PBEsol run on Ta3WMo4N4 in P4mm, No. 99, +1.5% biaxial strain parallel to (001) finished: lattice constant a = 3.104 Å, lattice constant c = 15.32 Å, density = 13.12 g/cm³, mean distance to the nearest neighbour = 2.155 Å, shortest distance from W to its first shell of neighbours = 2.195 Å, longest distance from W to its first shell of neighbours = 2.217 Å
PBE+U run on CuCrVO4 in Imma, No. 74 finished: lattice constant a = 5.744 Å, lattice constant b = 5.796 Å, lattice constant c = 10.43 Å
PBE+U run on Ho5Eu3FeGa3 in P6_3mc, No. 186 finished: lattice constant a = 10.08 Å, lattice constant c = 7.338 Å
LDA run on ordered Ta0.5Nb0.5P in Imm2, No. 44 finished: lattice constant a = 3.296 Å, lattice constant b = 3.308 Å, lattice constant c = 11.24 Å, density = 9.100 g/cm³, mean distance to the nearest neighbour = 2.504 Å